First-principles data

* zinc-blende InAs in F-43m, interstitial F, charge -1, no free-carrier scattering, 1e20 defects/cm³: HSE06 (partly with r2SCAN force constants) + T-matrix and Boltzmann transport (remark: the same calculation in r2SCAN missed its lab check on dopants that give free carriers; the defect's scattering is probably a little low) κ_L reduction at 300 K 34 %, defect contribution to the thermal resistivity at 300 K 19 m K/kW
* the gas-phase ion-pair formation e⁻ + ReMe → Re⁺ + CH3⁻ + e⁻: r2SCAN-D4//ωB97X-D3(BJ) (remark: not checked against measurements) thermodynamic energy threshold E_thr at 0 K 9.70 eV
* Re(0001) with 3.8 F per nm² on its terrace, etch step *ReF2 + *F → ReF3(g) (the Re is an adatom, and takes F from the terrace), 1.05 nm² cell: RPBE//r2SCAN+rVV10 (remark: not checked against measurements; the open-shell product is less sure) maximum energy climb along the path through desorption, from any state to a later one 3.60 eV
* TiO₂ in the rutile structure with Al on 2 of the Ti sites and 1 O site left vacant in 8 formula units, epitaxial (101) film at a biaxial strain of -2%, most stable of the arrangements tested, P1 structure: DFT (PBEsol) (remark: not checked against measurements) min. optical phonon freq. at Γ (23 atoms/cell, no NAC) 93 cm-1, ω_max(Γ) (optical modes, 23-atom cell, no LO-TO splitting) 870 cm-1
* the aqueous equilibrium [Hf(C4H3O6)(OH)(H2O)3] ⇌ [Hf(C4H3O6)(OH)2(H2O)]⁻ + H2O + H⁺, ligand, in any protonation state: L-tartrate: ωB97M-V/C-PCM//B3LYP-D4 with no outer waters and a literature proton hydration energy (remark: the same calculation in ωB97M-V/SMD missed its lab check) negative base-10 logarithm of the acid dissociation constant at 25 °C -1.9
* InGaZnO₄ in P2/m, rhenium substitutional on gallium (ReGa), ordered-cation model, N↑ − N↓ equivalent to 2 μB at q = +2 and 3 μB at q = +1: HSE06 hybrid DFT (remark: such values missed their lab check) E(q = +2, R_eq of q = +1) − E(q = +2, R_eq of q = +2) 1.45 eV, S (q = +2, from the q = +1 geometry) 49, effective phonon energy ħΩ in charge state +2, along the +2/+1 configuration coordinate 26 meV, effective phonon energy ħΩ in charge state +1, along the +2/+1 configuration coordinate 27 meV, spectral width of the emission at T = 0 K (h⁺ capture, initial q = +1) 0.51 eV
* reaction Ru(Me-amd)(CO)2* → Ru(CO)2* + Me-amd* on Ru(10-15), Me-amd: N,N'-dimethylacetamidinate: harmonic transition-state theory on optB88-vdW//rev-vdW-DF2 (remark: the same calculation in rev-vdW-DF2 missed its lab check on barriers) base-10 logarithm of the forward reaction rate constant in s⁻¹ at 200 °C 11.5, base-10 logarithm of the forward reaction rate constant in s⁻¹ at 300 °C 11.8, base-10 logarithm of the forward reaction rate constant in s⁻¹ at 400 °C 12.0, log10 of the backward rate constant in site⁻¹ s⁻¹ at 300 °C and unit coverages 9.1
* orthorhombic Hf₀.₅Zr₀.₅O₂ (space group Pbca, antipolar), epitaxially strained to the (001) plane of the polar phase at +1% biaxial strain, in its own lowest-energy orientation, single Hf₁₆Zr₁₆O₆₄ SQS: HSE06 on r2SCAN+rVV10 geometries (remark: not checked against measurements) shift of the highest occupied level from its position in the polar Pca2_1 film, using anion alignment -0.13 eV, conduction band edge relative to that of the polar Pca21 film, with levels aligned at the anions -0.21 eV
* 2H-AlN, boron interstitial defect (Bᵢ): r2SCAN with HSE06 band edges (remark: a lower state may be missing) upper limit of the stable charge-state range 3 e
* bare α-Al2O3(0001), F atom (in C5HF6O2; bonded to C; one of 6 alike) of reacted hexafluoroacetylacetone (enol) (split into C5HF6O2 (on Al) and H (on O)), coverage 0.73 per nm²: r2SCAN+rVV10 (remark: other products may be lower) interatomic distance between bonded F and C atoms 1.33 angstrom, height along the surface normal, measured from the adsorbate-free slab's topmost heavy atom 2.8 angstrom
* monoclinic ZrO₂, space group P21/c, doped with calcium (3.12% of cation sites) and containing 1.56% compensating oxygen vacancies, epitaxially strained to the (111) plane of the polar phase at +2% biaxial strain, in its own lowest-energy orientation, single Zr₃₁CaO₆₃ SQS: r2SCAN meta-GGA (remark: not checked against measurements) smallest pseudocubic lattice constant 4.996 angstrom, pseudocubic lattice parameter b_pc, with a_pc ≤ b_pc ≤ c_pc 5.163 angstrom, longest edge of the pseudocubic cell 5.357 angstrom
* substitutional N impurity at a lattice site 3.6 Å beneath the (100) surface of Cu, off-site relaxation of N: RPBE on rescaled rev-vdW-DF2 geometries (remark: the same calculation in rev-vdW-DF2 missed its lab check on pure metals) reaction energy of N-for-Cu substitution by NH₃ gas, with 3/2 H₂(g) and solid Cu as by-products 3.78 eV, solute segregation energy (zero at the corresponding site 5.4 Å deep, negative where this site is more stable) 0.01 eV
* CaPdIn in Pnma, crystal structure from r2SCAN, cell edges b, a, c in order of increasing length: r2SCAN meta-GGA specific Sharvin conductance, (111) plane 0.513 ×10¹⁵ S/m²
* cyclo[CH2CH2CH2CHCH] adsorbed on Si/Ti-terminated C54-TiSi2(131) (axes a < b < c): rev-vdW-DF2 zero-point energy change on adsorption (ΔZPE) 0.02 eV, Bader net charge Q_ads -1.27 e, adsorption-induced work function change at a coverage of one adsorbate per 1.11 nm² -0.42 eV, highest harmonic vibrational frequency of the adsorbate 2997 cm-1
* Mo(111) with adsorbed CHNC: rev-vdW-DF2 Bader net charge Q_ads -1.63 e, adsorption-induced work function change at a coverage of one adsorbate per 1.2 nm² 0.12 eV, highest harmonic vibrational frequency of the adsorbate 2945 cm-1
* O vacancy with added H and F near the a-Al₂O₃/a-InGaZnO₄ interface, 0.7 angstroms inside the InGaZnO₄ (amorphous) from interface 2: HSE06 hybrid DFT (remark: one site in one model) total spin magnetization in charge state 0 0.00 Bohr magnetons